Computed values

Formula  Symmetry  Theory  net magnetization [μB/atom]
Cl6 Cs2 K1 Mo1  Fm3̄m, cubic  r²SCAN  0.3
Mg2OsRuO8  P2  GGA-PBEsol  0.1